Calculated properties

Calculations on TiAl(s) formation via TiBr4(g) + 7/6 Al(CH3)3(g) → TiAl(s) + 1/6 AlBr3(g) + 7/2 CH3Br(g) with ωB97M(2) with measured sublimation enthalpies and rev-vdW-DF2's formation energy of the solid (remark: the same calculation in ωB97M-V missed its lab check) yield a ΔHr at 298 K of 3.80 eV.

Calculations on CaPdCd2 (#62) (r2SCAN structure, axes c < a < b) with HSE06 + Boltzmann transport with a constant mean free path (remark: the same calculation in r2SCAN missed its lab check; the mean Hall coefficient's sign depends on the scattering that is assumed) yield an ordinary low-field Hall coefficient RH for B ∥ a at 295 K (negative for electrons) of -0.010 ×10⁻¹⁰ m³/C, a 295 K ordinary Hall coeff. (low field, B along b, − for electrons, + for holes) of -0.195 ×10⁻¹⁰ m³/C, a low-field ordinary Hall coeff. (295 K, B ∥ c, n-type negative) of 3.83 ×10⁻¹⁰ m³/C and an ordinary Hall effect (OHE) coefficient averaged over orientations at 295 K (weak field, negative for electrons) of 1.21 ×10⁻¹⁰ m³/C.